DFT results

Crystal, Space group, System, Functional, Remark, Result
In5GaAs2P4, P1, under uniaxial strain of -2% in the [010] direction, MACE-MPA-0+D3(BJ) (machine-learned potential), -, "energy relative to the unstrained cell 2.441 meV/atom; uniaxial stress, positive in tension -1.513 GPa"
TiSnS4, Imma, (001) in-plane biaxial strain of -1.5%, GGA-PBE, -, "energy relative to the unstrained cell 2.633 meV/atom; mean in-plane stress, positive in tension -1.191 GPa"
VW2, Fmmm, "biaxially strained by +1.6% in the (001) plane, cell otherwise fixed", MACE-MPA-0 (machine-learned potential), -, "energy relative to the unstrained cell 17.62 meV/atom; mean in-plane stress, positive in tension 10.93 GPa"
Zr2Al3C4, P63/mmc, under uniaxial strain of +1% in the [11-20] direction, MACE-MPA-0 (machine-learned potential), -, "energy relative to the unstrained cell 1.255 meV/atom; uniaxial stress, positive in tension 3.287 GPa"
Ba2SrZr2SnO9, P3m1, "+2% biaxial strain in the (0001) plane, other dimensions held", MACE-MPA-0 (machine-learned potential), -, "energy relative to the unstrained cell 12.00 meV/atom; mean in-plane stress, positive in tension 6.147 GPa"
ordered In0.25Ga0.75As0.5Sb0.5, Amm2, (010) in-plane biaxial strain of +1.5%, GGA-PBE, -, "energy relative to the unstrained cell 3.634 meV/atom; mean in-plane stress, positive in tension 1.435 GPa"
FeCo2Pd, P4mm, (110) in-plane biaxial strain of +1.2%, EAM (force field), -, "energy relative to the unstrained cell 1.975 meV/atom; mean in-plane stress, positive in tension 2.073 GPa"
ordered In0.5Ga0.5Te0.5Se0.5, P2/m, under uniaxial strain of -0.8% in the [001] direction, PET-MAD-S 1.6 (machine-learned potential), -, "energy relative to the unstrained cell 0.256 meV/atom; uniaxial stress, positive in tension -0.400 GPa"
GaAl2Sb3, P3m1, (10-10) in-plane biaxial strain of +2.4%, PBE+SOC, -, "energy relative to the unstrained cell 10.08 meV/atom; mean in-plane stress, positive in tension 2.139 GPa"
SnGeO2, P4/nmm, +0.75% biaxial strain in the (001) plane, rev-vdW-DF2, -, "energy relative to the unstrained cell 0.877 meV/atom; mean in-plane stress, positive in tension 1.381 GPa"
antifluorite magnesium plumbide, -, under uniaxial strain of -1% in the [110] direction, r2SCAN+D3(BJ), -, "energy relative to the unstrained cell 0.666 meV/atom; uniaxial stress, positive in tension -0.797 GPa"
tetradymite-type Sb2SeTe2, -, (0001) in-plane biaxial strain of -1.6%, PET-OMAD-S+D3(BJ) (machine-learned potential), -, "energy relative to the unstrained cell 2.322 meV/atom; mean in-plane stress, positive in tension -0.843 GPa"
R-niobium(V) oxide, -, (001) in-plane biaxial strain of +1%, GGA-PBE, doubtful, energy relative to the unstrained cell 3.146 meV/atom
NaLi2Bi3S6, C2/m, +1.5% biaxial strain in the (010) plane, GGA-PBE, -, "energy relative to the unstrained cell 2.481 meV/atom; mean in-plane stress, positive in tension 1.140 GPa"
RuNi3Si4, Pm, "+1% biaxial strain in the (001) plane, other dimensions held", CHGNet 0.3.0 (machine-learned potential), -, "energy relative to the unstrained cell 2.421 meV/atom; mean in-plane stress, positive in tension 3.079 GPa"
CdZn3O4, Pm, -1.5% biaxial strain in the (001) plane, HSE, doubtful: it includes the strain energy of another functional's geometry, energy relative to the unstrained cell -2.171 meV/atom